DFT results

## cubic Y2O3 (Ia-3), N incorporated on the O sublattice next to an O-site vacancy, charge 0, spin 1/2, about C1 symmetry, nucleus: Y with 4 O at 2.20 to 2.34 Å and 1 N at 2.25 Å, 4.25 Å from the atom with the most spin
HSE06 results
remark: hardly checked against measurements for such a metal; the orbital term is left out, and may be large; the isotropic part lacks core polarization
⁸⁹Y Fermi contact coupling a_iso: -35.9 MHz
⁸⁹Y dipolar hyperfine coupling constant T (A∥ = A_iso + 2T): -3.36 MHz